Calculated properties

## an N dangling bond (backed by two Si) near the interface of nitrided SiO2 on Si0.75Ge0.25(110) strained to Si, 0.3 Å into the amorphous SiO2 from interface 2, total charge 0, reaction: N• + H2 → N-H + H
r2SCAN+rVV10 results
remark: one path at one site in one model; the released atom ends up bonded, not free; the reactants have a lower arrangement; not checked against measurements
forward activation energy: 0.61 eV
energy of the final state relative to the initial state: -0.87 eV